Compound; Space group; Theory; Remark; Frequency of the lowest Γ-point optical mode (negative values denote imaginary frequencies) [cm-1]
wolframite-type TaGaO4; -; SevenNet-0+D3(BJ) (machine-learned potential); -; 106.6
GaPt2Y; P6_3/mmc; SevenNet-l3i5 (machine-learned potential); -; 34.74
SnSr4P; P4/mmm; SevenNet-0 (machine-learned potential); -; 38.80
Ni5Co; P4/mmm; EAM (force field); -; 92.96
InAu2Zr3; P4/mmm; DFT-PBEsol; -; 61.53
Ag2CuAl2; R-3m; PET-OMat-S (machine-learned potential); -; 45.15
ZnCoRhTi; F-43m; PET-OMat-S (machine-learned potential); -; 201.9
Al2CoMn2B2; Cmmm; PET-OMat-S (machine-learned potential); -; 155.3
Pb5SSe2Te2; Immm; PET-OMat-S (machine-learned potential); -; -64.27
Sc5IrPt4; P4/mmm; PET-OMat-S (machine-learned potential); -; 41.58
AgBa2; I4/mmm; DFT-PBEsol; -; 54.84
CaMgAuIn; C2/m; DFT-PBEsol; -; 58.72
Au6PdBa2Si; R-3m; SevenNet-l3i5 (machine-learned potential); -; 19.91
Al5As2Sb3; Cm; PET-OMat-S (machine-learned potential); -; 58.05
In4Ir5Fe; P4/mmm; DFT-r2SCAN; -; 43.68
CrScAs2; R-3m; SevenNet-l3i5 (machine-learned potential); -; 135.2
Cu4Ag5; Fmmm; PET-MAD-S 1.6 (machine-learned potential); -; 46.82
Zn6TiZr5; Cmmm; DFT-PBEsol; -; 41.66
In3CuAgAu; C2/m; MACE-MPA-0 (machine-learned potential); -; 16.38
Rb2TeSe2; Cmc2_1; DFT-PBEsol; -; 49.28
ZrSnBr6; R-3; DFT-PBEsol; -; 36.81
TiZnO3; Cmc2_1; rigid-ion Morse (force field); doubtful: it relaxed to a cell whose proportions differ from the given one's by over 8%; 65.05
Co6Ta2B; Fm-3m; DFT-PBEsol; -; 93.30
Al2Ga3P3Sb2; Imm2; SevenNet-0 (machine-learned potential); -; 44.80